DFT results

Q: What does r2SCAN meta-GGA give for SnZnCaSr (F-43m)?
A: The reflectivity at 450 nm is 60 %, the reflectivity at 550 nm is 54 %, the reflectivity at 633 nm is 56 % and the reflectivity at 650 nm is 56 %.

Q: What does r2SCAN meta-GGA give for Zn5Sc4La (P4/mmm)?
A: The 5d orbital population per La atom (occupied states) is 2.8, the normalized first moment of the occupied La 5d projected density of states about E_F is -1.60 eV, the 4f orbital population per La atom (occupied states) is 0.2, the normalized first moment of the occupied La 4f projected density of states about E_F is -0.93 eV, the 3d orbital population per Sc atom (occupied states) is 2.1 and the normalized first moment of the occupied Sc 3d projected density of states about E_F is -1.55 eV.

Task: estimate the r2SCAN+rVV10 result for La6P2TeSe3 (C2/m).
Answer: zz component of the P electric-field-gradient tensor in its principal axis system 0.40 ×10²¹ V/m², η_Q(P) 0.19, zz component of the Te electric-field-gradient tensor in its principal axis system 0.76 ×10²¹ V/m² and η_Q(Te) 0.57

Task: estimate the r2SCAN+rVV10 result for SmPoCl (P4/nmm).
Answer: ab-plane hole mass 0.26 m₀ and effective hole mass along the crystallographic c axis 2.1 m₀

Task: estimate the r2SCAN meta-GGA result for Mg4CoSn (Immm).
Answer: cell volume per atom 20.6 Å³/atom

Q: What does r2SCAN meta-GGA give for LaGeS3 (P21/c)?
A: The energy spacing of the two uppermost valence bands is 0.27 eV.

Task: estimate the r2SCAN+rVV10 result for ScI3 (R-3).
Answer: B_0 14 GPa

Task: estimate the r2SCAN+U+rVV10 result for LiNi3Cl8 (C2/m).
Answer: cell volume per atom 19.6 Å³/atom

Q: What does r2SCAN meta-GGA give for Au5Ba8F (I-4)?
A: The ρλ along the worst axis is 54.8 ×10⁻¹⁶ Ω m².

Q: What does r2SCAN meta-GGA give for CaIrPd (Imma)?
A: The first-neighbor distance r(Ir–Ir) is 2.57 Å, the first-neighbor distance r(Ir–Pd) is 2.71 Å and the first-neighbor distance r(Ca–Pd) is 3.05 Å.

Q: What does r2SCAN meta-GGA give for Sn2PtMg2 (C2/m)?
A: The optical dielectric constant (real part, 633 nm) is 3.3 and the ε″(633 nm) is 19.

Q: What does r2SCAN+U give for Mo3Ba2O10 (C2/m)?
A: The total magnetic moment per atom is 0.00 μB/atom.

Q: What does r2SCAN meta-GGA give for Au2Mg2SrGe2 (R-3m) (remark: metallic, and in good metals electrons carry most of the heat)?
A: The B/G ratio is 1.69, the longitudinal speed of sound is 4.03 km s⁻¹, the shear wave velocity is 2.32 km s⁻¹, the average acoustic velocity is 2.57 km s⁻¹, the Debye temperature (Θ_D) is 274 K and the κ_min is 0.62 W/(m·K).

Q: What does r2SCAN meta-GGA give for Cu4Ca3Ba2Tl2O12 (Tl-2234)?
A: The cell volume per atom is 13.7 Å³/atom.

Q: What does r2SCAN+rVV10 give for C12H34Cl2N2O2 (P-1)?
A: The energy above the hull (EAH) is 93 meV per atom, the cohesive energy per atom is 3.98 eV/atom and the crystal density is 1.21 g/cm^3.

Task: estimate the HSE06 hybrid DFT result for PuPaCsO6 (Imma).
Answer: calculated energy gap 2.31 eV

Q: What does r2SCAN meta-GGA give for AgHg2PO4 (Pbam)?
A: The density of states effective mass for electrons is 0.39 m₀, the effective conduction band density of states (300 K) is 6.2e+18 cm⁻³, the spacing of the two lowest CBs is 1.15 eV, the effective mass (holes) is 0.65 m₀, the density-of-states mass m_d* for holes is 0.65 m₀ and the valence-band effective DOS at room temperature is 1.3e+19 cm⁻³.

Q: What does r2SCAN meta-GGA give for Ru2MnY2 (Immm)?
A: The second-order elastic constant C11 is 146 GPa, the second-order elastic constant C12 is 96.9 GPa, the second-order elastic constant C13 is 71.8 GPa, the second-order elastic constant C22 is 174 GPa, the second-order elastic constant C23 is 84.8 GPa and the second-order elastic constant C33 is 139 GPa.

Q: What does HSE06 hybrid DFT give for FeMnLaCaO6 (Pc)?
A: The calculated energy gap is 2.61 eV.

Task: estimate the r2SCAN+rVV10 result for SnZrTe3 (Pnma).
Answer: shear modulus 14.3 GPa, E 35.6 GPa, transverse contraction ratio 0.25, crystal density 5.96 g/cm^3, bulk modulus B 22.4 GPa and A^U 1.0

Task: estimate the r2SCAN meta-GGA result for RuCo (Pmma).
Answer: second-order elastic constant C44 157 GPa, second-order elastic constant C55 107 GPa and second-order elastic constant C66 121 GPa

Q: What does r2SCAN meta-GGA give for Cu2O(SO4) (C2/m)?
A: The m* of holes at 8° from the a-axis is 17 m₀, the effective hole mass along a direction tilted 8° from the normal to the a–b plane is 37 m₀ and the hole mass along the b-axis is 40 m₀.

Q: What does r2SCAN meta-GGA give for Zn5Pt2Ba5 (C2/m)?
A: The second-order elastic constant C11 is 42.4 GPa, the second-order elastic constant C12 is 24.4 GPa, the second-order elastic constant C13 is 12.4 GPa, the second-order elastic constant C22 is 50.7 GPa, the second-order elastic constant C23 is 17.4 GPa and the second-order elastic constant C33 is 43.1 GPa.

Task: estimate the r2SCAN meta-GGA result for Ag3VO4 (Pmn21).
Answer: hydrostatic pressure coefficient of the energy gap 16.2 meV/GPa, calculated volume deformation potential of the band gap a_V -1.06 eV, calculated dE_g^dir/d ln V -1.33 eV and bulk modulus B 65.4 GPa